Simulation summary

1. hydroxylated monoclinic ZrO2(-111) surface (4.5 bridging OH/nm²), surface O atom (bonded to 3 Zr, and to Hf of the adsorbate; 0.6 Å below the adsorbate-free surface's top heavy atom) beside reacted Hf(NEtMe)4 (turned into C12H33HfN4 (with H from the slab, on O and Zr)), adsorption density 0.75 nm⁻²: r²SCAN on r²SCAN+rVV10 geometries (remark: other products may be lower) ground-state QTAIM charge of O -1.38 e, O Bader charge (core-hole state, incl. hole charge) -0.84 e
2. anatase polymorph of TiO2 with substitution of 1 Ti by La and 1 O by Cl in every 8 formula units, lowest-energy ordering found, mechanically free, monoclinic Cm, ideal anatase axes chosen so that a ≤ b: GGA-PBEsol (remark: not checked against measurements; the anatase cell is partly reconstructed; its symmetry isn't settled) a-axis length 3.740 Å, lattice constant b 4.220 Å, unit cell parameter c 9.906 Å, unit-cell volume per formula unit (V/Z) 38.98 Å^3, maximum deviation of the cell angles from 90° 4.0 °
3. aqueous cleavage of the Si-O bond of SiF2-O in the ring SiF2O(SiH2O)3 (a cluster model of SiO2) by acid hydrolysis with H3O⁺, 3 added explicit waters, c(etchant) = 1 mol/L, along the associative path: ωB97M-V/SMD//B3LYP-D4 (remark: this method missed its lab check; probably too high, as the hydronium must stay beside the bond) Gibbs free energy barrier at 25 °C (largest rise from the reactants or any preceding minimum) 80.3 kJ/mol, log10 of the reaction rate per bond in 1/s from the Eyring equation at 25 °C with 1 M etchant -1.3, log_10 of the second-order transition-state theory rate constant per bond in M⁻¹ s⁻¹ (25 °C, dilute limit) -1.3
4. pair of neutral P and Mn atoms in vacuum, lowest state found, referenced to the free atoms: scalar-relativistic PBE0 (remark: not checked against measurements) E_int at R = 0.5 Å 772.6 eV, E_int at R = 0.6 Å 451.8 eV, E_int at R = 0.7 Å 276.5 eV, E_int at R = 0.8 Å 165.8 eV, E_int at R = 0.9 Å 99.06 eV, E_int at R = 1 Å 60.84 eV
5. α-germanium(II) selenide (space group Pnma, orthorhombic), Na substituting for Ge: HSE nearest-neighbour Na–Se distance, charge state -1 2.87 Å, sodium displacement from the lattice site in the -1 charge state 0.41 Å
6. amorphous InGaZnO4 of low density (5.24 g/cm³), O atom (bonded to 2 In, 1 Ga and 1 Zn at 1.82 to 2.27 Å), defect-free, quenched sample 7: r²SCAN (remark: such values missed their lab check; a learned potential made the glass) ¹⁷O QCC (C_Q) -4.05 MHz, quadrupolar asymmetry parameter η_Q 0.21
7. an O vacancy near the interface of La-doped HfO2/SiO2 on Si(001), 0.2 Å into the amorphous HfO2 from interface 2, the first interface of SiO2 with HfO2: TASK (remark: one site in one model; a metastable level in HSE06; the same calculation in HSE06 missed its lab check) defect level (+1/0) above E_V of silicon 0.46 eV
8. the reaction CH3CHC(O)CHCCHC* + O* → CH2CHC(O)CHCCHC* + OH* on Ru(0001): optB88-vdW//rev-vdW-DF2 (remark: the same calculation in rev-vdW-DF2 missed its lab check) barrier height from the separately adsorbed reactants 1.43 eV
9. tetragonal SnO2 (P42/mnm) doped with 8.6×10²⁰ cm⁻³ Ti (3.12% of the Sn sites), periodic charge-neutral doping, pristine r2SCAN lattice constants, SOC not included: r²SCAN (remark: not checked against measurements) doping-induced valence band edge shift (aligned at the host cores) 0.026 eV, Bloch character retained by the valence band edge 99 %, Ti character of the VBM 0.0 %, ΔE_CBM (doped minus undoped, host cores aligned) 0.108 eV, retained spectral weight at the conduction band minimum (CBM) 96 %, titanium character of the conduction band edge 0.6 %
10. CH2CH on the (111) surface of platinum: RPBE//rev-vdW-DF2 (remark: the same calculation in rev-vdW-DF2 missed its lab check) formation energy (reference species: CH4(g), H2(g)) 2.22 eV
11. gaseous HfCl2(NEt2), name: dichloro(diethylamido)hafnium: binary-encounter-Bethe (BEB) theory on Hartree-Fock orbitals with an ωB97M-V threshold (remark: not checked against measurements; Hartree-Fock's electronic state may differ from DFT's) electron-impact ionisation rate coefficient for Maxwellian electrons at kT = 2 eV 8.5e-16 m³/s, electron-impact ionisation rate coefficient for Maxwellian electrons at kT = 3 eV 5.3e-15 m³/s, electron-impact ionisation rate coefficient for Maxwellian electrons at kT = 5 eV 3.1e-14 m³/s, electron-impact ionisation rate coefficient for Maxwellian electrons at kT = 10 eV 1.6e-13 m³/s
12. gas-phase dissociative ionization e⁻ + MoCl4(NEt2) → MoCl4 + NEt2⁺ (rearranged) + 2 e⁻: B2GP-PLYP-D3(BJ)//ωB97X-D3(BJ) (remark: not checked against measurements) thermochemical onset at 0 K 7.25 eV
13. rutile-structured TiO2 with Ti-site C substitution (1 in 8 f.u.), stress-free, space group Cm, the ideal rutile cell's axes a ≤ b, single domain at 0 K and fixed strain: GGA-PBEsol (remark: the same calculation in r2SCAN+rVV10 missed its lab check; the cell is polar, so this may be a frozen ferroelectric's response; undoped rutile TiO2 comes out much too soft) ε_r along c between E = −1 and +1 MV/cm 101, c-axis induced polarization at E = 1 MV/cm 8.87 μC/cm², charged energy density for a c-axis field of 1 MV/cm 4.39 J/cm³
14. cubic molybdenum (space group Im-3m, cubic), unsupported (100) film with a thickness of 0.16 nm, made, 1-atomic-layer slab, [001] transport direction, 300 K: PBEsol on rescaled r²SCAN geometries (remark: not checked against measurements; the relaxation wasn't fully converged) G_ball/W 4.29 G₀/nm, ballistic electrical conductance divided by cross-section area 2.12 ×10¹⁵ S/m², ballistic conductance per unit area normalised by its bulk value 1.62, conductivity ratio σ/σ_bulk assuming equal, constant relaxation times 0.952, percentage of ballistic conductance carried by majority-spin electrons 71 %
15. N_O in amorphous In-Zn oxide (In:Zn = 1:1), original O-site coordination: 1 Zn + 3 In at 1.93, 2.11, 2.13 and 2.62 Å, respectively: r²SCAN (remark: a learned potential made the glass; not checked against measurements, and a related check on crystals missed; one site in one model) incorporation energy of ½N2 into the O vacancy (initial charge 0, final charge -1, Fermi energy at the CBM, negative if exothermic) 0.93 eV, incorporation energy of ½N2 into the O vacancy (initial charge +2, final charge -1, Fermi energy at the CBM, negative if exothermic) 1.25 eV
16. α-cristobalite SiO2(101) with 4.9 single silanols per nm², reaction O-Hf(NEtMe)2(OH)* + H2O → O-Hf(NEtMe)(OH)2* + HNEtMe (co-reactant's ligand exchange; following O-H* + Hf(NEtMe)4 → O-Hf(NEtMe)3* + HNEtMe and then O-Hf(NEtMe)3* + H2O → O-Hf(NEtMe)2(OH)* + HNEtMe; the grafted Hf is bonded to one O and one OH of the surface), 1.63 nm² cell: RPBE//r²SCAN+rVV10 (remark: not checked against measurements) adsorption energy before reaction (negative if bound) -0.44 eV, ΔE_rxn from the separated reactants to the separated products -0.88 eV, reaction energy from separated reactants to separated products, best site found -1.18 eV, energy of the adsorbed products relative to the separated reactants, before desorption -0.33 eV, energy of desorption of the gaseous product -0.55 eV